Simulation summary

formula & theory & remark & minimum energy thermochemically required for the reaction at 0 K [eV] \\
\hline
the gas-phase ion-pair formation e⁻ + AsH2(vinyl) → AsH2⁻ + C2H3⁺ + e⁻ & ωB97M-V//ωB97X-D3(BJ) & not checked against measurements & 10.29 \\
gas-phase ion-pair formation e⁻ + ZnMe(OtBu) → ZnMe⁻ + OtBu⁺ (rearranged) + e⁻ & ωB97M-V//ωB97X-D3(BJ) & not checked against measurements & 8.85 \\
gas-phase dissociative ionization e⁻ + Mo(NtBu)2Br → Mo(NtBu)2⁺ + Br + 2 e⁻ & PBE0-D3(BJ)//ωB97X-D3(BJ) & not checked against measurements & 10.31 \\
gas-phase ion-pair formation e⁻ + AlMe2(NEtMe) → AlMe(NEtMe)⁺ + CH3⁻ + e⁻ & ωB97M-V//ωB97X-D3(BJ) & not checked against measurements & 9.37 \\
gas-phase dipolar dissociation e⁻ + Se(CF3)Cl → SeCl⁻ + CF3⁺ + e⁻ & PBE0-D3(BJ)//ωB97X-D3(BJ) & not checked against measurements & 9.15 \\
gas-phase dissociative electron attachment e⁻ + GaCl3(SMe2) → GaCl2(SMe2)⁻ + Cl & r²SCAN-D4//ωB97X-D3(BJ) & not checked against measurements & 2.02 \\
the gas-phase ion-pair formation e⁻ + CF → C⁺ + F⁻ + e⁻ & r²SCAN-D4//ωB97X-D3(BJ) & not checked against measurements & 14.12 \\
the gas-phase dissociative ionization e⁻ + Cu(PMe3) → Cu⁺ + PMe3 + 2 e⁻ & B2GP-PLYP-D3(BJ)//ωB97X-D3(BJ) & not checked against measurements & 8.73 \\